Simulation summary

When the aqueous cleavage of the Si-O bond of Si(OH)3-OSi(OH)3 (a cluster model of SiO2) by HF with H3O⁺ (3 further explicit waters, etchant at 1 mol/L, its parts already together, associative path) is calculated with DLPNO-CCSD(T)/CBS//B3LYP-D4 plus ωB97M-V/SMD solvation (remark: this method missed its lab check), the Gibbs energy barrier at 25 °C (largest rise from the reactants or any minimum reached first) is 66.4 kJ/mol and the log10 of the Eyring rate per bond in s⁻¹ (25 °C, 1 mol/L of preassociated etchant) is 1.2. We ran LAK on r2SCAN geometries on an O atom (bonded to 2 Ga and 1 Zn; 2.59 Å from the defect) at an O vacancy holding one H (charge +1; as H on metal; the missing O was bonded to 3 Ga; nearest metals Ga at 1.7 Å, Ga at 2.0 Å, Ga at 2.2 Å, Ga at 3.5 Å and Ga at 3.5 Å) in In-Ga-Zn oxide (amorphous, 1:3:2 metal atomic ratio) (remark: such values missed their lab check; a learned potential made the glass) and found that its quadrupole coupling C_Q of ¹⁷O is 5.63 MHz. When a substrate-free alpha-Al₂O₃ film (R3̄c corundum) with (101̄0) orientation and 12 layers of cations (4.8 × 4.8 × 13.0 Å cell setting, surface peroxide formed by adding 2 O per face per 62 Å² cell) is calculated with r2SCAN+rVV10 (remark: not checked against measurements), the surface stress along the cell's 4.75 Å edge (positive if tensile) is 1.36 N/m, the surface stress perpendicular to the cell's 4.75 Å edge (positive if tensile) is 2.13 N/m and the magnitude of the shear surface stress along the cell's 4.75 Å edge is 0.00 N/m. When the 180° domain wall on (10-10) in wurtzite ZnSe (the zigzag inversion boundary IDB*, at -3% biaxial strain across the polar axis) is calculated with LDA on r2SCAN+rVV10 geometries (remark: not checked against measurements), the wall energy is 191.9 mJ/m² and the barrier for the whole wall to move one step is 319.2 mJ/m². When the gas-phase dissociative electron attachment e⁻ + MoCl4(NMe2) → MoCl3(NMe2) + Cl⁻ is calculated with ωB97M-V//ωB97X-D3(BJ) (remark: not checked against measurements), the thermochemical threshold energy at 0 K is -1.41 eV. We ran transition-state theory on ωB97M-V//r2SCAN+rVV10 on the reaction Ge2H6 → GeH2(GeH3)* + H* (opening one of the surface's Si-O bonds) on dried amorphous SiO2, with strained, exposed Si and 1.4 free OH per nm² (1.45 nm² cell, gas at 10 Pa) (remark: r2SCAN+rVV10 missed its lab check on sticking probabilities; one patch of a glass that a learned potential made; the product can fall back, so it assumes a further step that takes 1 s; the slab has a lower form) and found that its log10 of the net rate per site in s⁻¹, ignoring competing reactions (150 °C) is -2.9, its log10 of the net rate per site in s⁻¹, ignoring competing reactions (250 °C) is -3.4, its log10 of the net rate per site in s⁻¹, ignoring competing reactions (350 °C) is -4.8 and its log10 of the net rate per site in s⁻¹, ignoring competing reactions (450 °C) is -5.9. We ran LDA on a 6-layer stack of InSe in AbbA BccB CaaC AbbA BccB CaaC stacking (stacking written from the bottom layer up, anion sites capitalized) (remark: not checked against measurements) and found that its mean electrostatic potential at layer 2's atoms minus layer 1's (from the bottom) is 9.4 mV, its mean electrostatic potential at layer 3's atoms minus layer 2's (from the bottom) is -5.9 mV, its mean electrostatic potential at layer 4's atoms minus layer 3's (from the bottom) is -8.1 mV, its mean electrostatic potential at layer 5's atoms minus layer 4's (from the bottom) is -12.1 mV and its mean electrostatic potential at layer 6's atoms minus layer 5's (from the bottom) is -33.8 mV. We ran RPBE//rev-vdW-DF2 on the elementary step CHNH* → CH* + NH* on the Mo/N termination of β-Mo₂N(001) and found that its activation barrier from the adsorbed reactant is 1.54 eV.